Computed values

Within DFT (r2SCAN), cubic InTlH6 (space group Fm-3m, No. 225) is found to have an average volume per atom of 14.5 Å3/atom. Within DFT-PBEsol, tetragonal Ba2Pt2Pd2Sb3 (space group I-4m2, No. 119) is found to have an average volume per atom of 24.8 Å3/atom. Within rev-vdW-DF2, trigonal SnZnSe2 (space group P3m1, No. 156) is found to have an average volume per atom of 27.9 Å3/atom. Sc4SeTe2 (space group R-3m) was studied in SevenNet-0 (machine-learned potential), where its average volume per atom equals 24.1 Å3/atom. Within DFT (LDA), tetragonal CrCu3 (space group I4/mmm, No. 139) is found to have an average volume per atom of 11.5 Å3/atom. rhombohedral Li5Ge (space group R32, No. 155) was studied in MACE-MPA-0 (machine-learned potential), where its average volume per atom equals 15.9 Å3/atom. Within DFT-PBEsol, FeTi2BiO6 (space group I4mm) (remark: doubtful) is found to have an average volume per atom of 13.7 Å3/atom. Within hybrid DFT (HSE06), triclinic AgAlIBr3 (space group P1, No. 1) is found to have an average volume per atom of 38.4 Å3/atom. monoclinic CrTi2NbN4 (space group Cm, No. 8) (uud spin arrangement) was studied in DFT (r2SCAN), where its average volume per atom equals 9.7 Å3/atom. rhombohedral ZrMoCN (space group R3m, No. 160) (at a pressure of 12 GPa) was studied in DFT-PBEsol, where its average volume per atom equals 10.7 Å3/atom. Within PET-OMat-S (machine-learned potential), NiCu (space group P3m1) is found to have an average volume per atom of 11.2 Å3/atom. orthorhombic CaRhIn (space group Pnma, No. 62) was studied in r2SCAN+rVV10, where its average volume per atom equals 21.5 Å3/atom. monoclinic Ti2Mo5 (space group C2/m, No. 12) was studied in DFT-PBEsol, where its average volume per atom equals 15.3 Å3/atom. Within DFT-PBEsol, orthorhombic Ir5Si3 (space group Cmmm, No. 65) is found to have an average volume per atom of 13.4 Å3/atom. Within DFT-PBEsol, Au4Zn2Al (space group I4/mmm) (+1.6% biaxial strain in the (001) plane) is found to have an average volume per atom of 16.8 Å3/atom. Within r2SCAN+D3(BJ), monoclinic In4Hf3PbTe4 (space group Pm, No. 6) is found to have an average volume per atom of 28.8 Å3/atom.